monoclinic Cu6V2S4TeSe3 (space group Cm, No. 8), (001)-plane biaxial strain: -0.5%
functional: r²SCAN
lattice constant a: 13.24 Å
lattice constant b: 7.934 Å
lattice constant c: 7.657 Å
density: 4.848 g/cm³
mean distance to the nearest neighbour: 2.278 Å
shortest distance from Se to its first shell of neighbours: 2.339 Å

tetragonal intermetallic Al8Pb (space group I4/mmm, No. 139)
functional: HSE
volume: 18.3 Å³ per atom

In2SbAs (space group P-6m2), at 4 GPa
functional: r²SCAN
lattice constant a: 4.013 Å
lattice constant c: 21.05 Å
density: 7.233 g/cm³
mean distance to the nearest neighbour: 2.869 Å
shortest distance from As to its first shell of neighbours: 2.789 Å
longest distance from As to its first shell of neighbours: 2.872 Å

monoclinic intermetallic Fe7Ni3 (space group C2/m, No. 12)
functional: GGA-PBEsol
shortest distance from Ni to its first shell of neighbours: 2.443 Å
longest distance from Ni to its first shell of neighbours: 2.525 Å

orthorhombic Ca2LaPt2PdGa3 (space group Amm2, No. 38)
functional: optPBE-vdW
remark: doubtful: it relaxed to a cell whose proportions differ from the given one's by over 8%
volume: 21.2 Å³ per atom

Ba2YZrO6 (space group C2/m), +2.25% biaxial strain in the (010) plane, other dimensions held
functional: r²SCAN
calculated band gap: 0.00 eV

rhombohedral Ga2Al2BAs5 (space group R3m, No. 160)
functional: mBEEF
electron effective mass: 0.12 electron masses

L12 Ni3In, [110]–[001] shear strain: +1.8%
functional: r²SCAN
magnetic moment: 0.23 μB per atom

cubic ReCo2Si (rhenium cobalt silicide) (space group Fm-3m, No. 225), lattice parameters set to MnCo2Si values
functional: PBEsol+SOC
magnetic moment: 0.24 μB per atom

trigonal intermetallic Ag8Cu (space group P-3m1, No. 164)
functional: SG4
volume: 16.1 Å³ per atom

Mo2FeB2 (space group P4/mbm)
functional: GGA-PBEsol
formation energy: -0.50 eV per atom

rhombohedral Cd3HgZn4S8 (cadmium mercury zinc sulfide) (space group R3m, No. 160)
functional: TM
calculated smallest direct gap: 0.870 eV

orthorhombic InAl4P4Sb (space group Imm2, No. 44), lattice parameters set to InAl4P4As values
functional: GGA-PBEsol
shear modulus (Hill average): 34.55 GPa
Young's modulus (Hill average): 91.95 GPa
Poisson's ratio (Hill average): 0.331
longitudinal speed of sound in a polycrystal: 6.193 km/s
transverse speed of sound in a polycrystal: 3.114 km/s
elastic Debye temperature: 372.0 K

hexagonal dicobalt germanide (Co2Ge) (space group P-62m, No. 189)
functional: r²SCAN
magnetic moment: 0.81 μB per atom

orthorhombic C4H12Si (space group Pnma, No. 62)
functional: r²SCAN+D3(BJ)
volume: 9.2 Å³ per atom

trigonal PdAuSb2 (palladium gold antimonide) (space group P-3m1, No. 164), at 4 GPa
functional: DFT-LDA
density of states within about 0.2 eV of the Fermi level: 0.415 states/eV per atom
mean Fermi velocity: 7.588 10⁵ m/s